* B2 Nb2 Ta1(301) slab (P4/mbm): r²SCAN surface energy 3.36 J/m²